Simulation summary

According to HSE06 on r2SCAN geometries, a Ga atom (bonded to 5 O; 3.89 Å from the defect) at interstitial H (charge +1; as a hydroxyl; nearest metals Ga at 2.4 Å, Ga at 2.5 Å, Ga at 3.0 Å, Ga at 3.1 Å and Ga at 3.2 Å) in amorphous Ga2O3 (remark: such values missed their lab check; a learned potential made the glass; the sign means little, as η is near 1) has a ⁷¹Ga quadrupole coupling constant (C_Q) of 9.1 MHz.

According to HSE06 on r2SCAN geometries, a Ga atom (bonded to 5 O; 3.22 Å from the defect) at interstitial H (charge +1; as a hydroxyl; nearest metals Ga at 2.5 Å, In at 2.6 Å, Ga at 2.6 Å, Ga at 2.7 Å and In at 2.8 Å) in amorphous InGaO_x (In/Ga = 1/1) (remark: such values missed their lab check; a learned potential made the glass; includes a lasting rearrangement of the glass) has a ⁷¹Ga quadrupole coupling constant (C_Q) of -18.4 MHz.

According to HSE06 on r2SCAN geometries, a Ga atom (bonded to 4 O; to 5 O without the defect; 2.36 Å from the defect) at an O vacancy (charge +2; the missing O was bonded to 1 In and 2 Ga; nearest metals Ga at 2.4 Å, Ga at 2.6 Å, In at 2.6 Å, In at 3.0 Å and Ga at 3.1 Å) in amorphous InGaO_x (In/Ga = 1/5) (remark: such values missed their lab check; a learned potential made the glass; includes a lasting rearrangement of the glass) has a ⁷¹Ga quadrupole coupling constant (C_Q) of -12.4 MHz.

According to DFT (r2SCAN), a Ga atom (neighbours O at 1.80, 1.80, 1.84 and 1.88 Å; nearest metal Ga at 2.92 Å; 2.58 Å from the defect) at interstitial H (charge +1; as a hydroxyl; nearest metals In at 2.5 Å, Ga at 2.6 Å, Zn at 2.6 Å, In at 2.6 Å and In at 2.7 Å) in amorphous 3:1:1 indium-gallium-zinc oxide (remark: such values missed their lab check; a learned potential made the glass) has a ⁷¹Ga quadrupole coupling constant (C_Q) of -26.6 MHz and an electric-field-gradient (EFG) asymmetry η of 0.66.

According to HSE06 on r2SCAN geometries, a Ga atom (bonded to 6 O; 3.63 Å from the defect) at an O vacancy holding one H (charge -1; as H on metal; the missing O was bonded to 1 In and 2 Ga; nearest metals Ga at 1.8 Å, In at 2.1 Å, Ga at 2.4 Å, In at 3.0 Å and Ga at 3.6 Å) in amorphous InGaO_x (In/Ga = 1/2) (remark: such values missed their lab check; a learned potential made the glass; it may ionize in a larger cell; metals trap two of the electrons, and in HSE06 such forms are almost never as stable as charge +1) has a ⁷¹Ga quadrupole coupling constant (C_Q) of 13.5 MHz.

At the LAK on r2SCAN geometries level, a Ga atom (bonded to 4 O at 1.81 to 1.86 Å) (the lower in coupling of 2 such) in amorphous Ga-Zn oxide (Ga:Zn = 5:1) (defect-free, quenched sample 5) (remark: such values missed their lab check; a learned potential made the glass) shows a ⁷¹Ga quadrupole coupling constant (C_Q) of -10.8 MHz.

At the HSE06 on r2SCAN geometries level, a Ga atom (bonded to 4 O; 3.73 Å from the defect) at an O vacancy (charge 0; the missing O was bonded to 2 Ga and 1 Zn; nearest metals Ga at 1.5 Å, Ga at 1.5 Å, Zn at 2.0 Å, Ga at 2.9 Å and Zn at 3.5 Å) in amorphous In-Ga-Zn oxide (In:Ga:Zn = 1:3:2) (remark: such values missed their lab check; a learned potential made the glass) shows a ⁷¹Ga quadrupole coupling constant (C_Q) of 8.3 MHz.

According to HSE06 on r2SCAN geometries, a Ga atom (bonded to 4 O; 3.20 Å from the defect) at an O vacancy with one H 2.8 Å away (charge -1; as H on metal; the missing O was bonded to 2 Ga and 1 Zn; the metals nearest to the vacant site are Ga at 1.5 Å, Zn at 1.9 Å, Ga at 2.1 Å, Zn at 3.3 Å and Ga at 3.4 Å) in amorphous GaZnO_x (Ga/Zn = 1/1) (remark: such values missed their lab check; a learned potential made the glass; metals trap two of the electrons) has a ⁷¹Ga quadrupole coupling constant (C_Q) of -19.2 MHz.

According to DFT (r2SCAN), a Ga atom (bonded to 5 O; 3.61 Å from the defect) at an O vacancy (charge 0; the missing O was bonded to 3 In; nearest metals In at 1.7 Å, In at 2.1 Å, In at 2.5 Å, In at 3.1 Å and In at 3.1 Å) in amorphous 4:1:1 indium-gallium-zinc oxide (remark: such values missed their lab check; a learned potential made the glass; it may ionize in a larger cell) has a ⁷¹Ga quadrupole coupling constant (C_Q) of -16.8 MHz and an electric-field-gradient (EFG) asymmetry η of 0.84.

At the LAK on r2SCAN geometries level, a Ga atom (bonded to 5 O; 3.64 Å from the defect) at an O vacancy holding one H (charge -1; as H on metal; the missing O was bonded to 1 In, 2 Ga and 1 Zn; nearest metals Zn at 1.9 Å, Ga at 1.9 Å, In at 2.5 Å, Ga at 2.9 Å and Ga at 3.1 Å) in amorphous InGaZnO4 (remark: such values missed their lab check; a learned potential made the glass; it may ionize in a larger cell; metals trap two of the electrons, and in HSE06 such forms are almost never as stable as charge +1; includes a lasting rearrangement of the glass) shows a ⁷¹Ga quadrupole coupling constant (C_Q) of -6.1 MHz.

At the r2SCAN with semicore states level, a Ga atom (bonded to 4 O at 1.82 to 1.90 Å) in amorphous GaZnO_x (Ga/Zn = 2/1) (defect-free, melt-quenched sample 5) (remark: such values missed their lab check; a learned potential made the glass) shows a ⁷¹Ga quadrupole coupling constant (C_Q) of 20.3 MHz.

At the DFT (r2SCAN) level, a Ga atom (bonded to 4 O; to 5 O without the defect; 3.93 Å from the defect) at interstitial H (charge -1; as H on metal; nearest metals In at 1.8 Å, Zn at 1.9 Å, Ga at 2.3 Å, In at 2.6 Å and In at 3.5 Å) in amorphous 2:3:1 indium-gallium-zinc oxide (remark: such values missed their lab check; a learned potential made the glass; usually not the lowest form at this charge; includes a lasting rearrangement of the glass) shows a ⁷¹Ga quadrupole coupling constant (C_Q) of 20.1 MHz and an electric-field-gradient (EFG) asymmetry η of 0.38.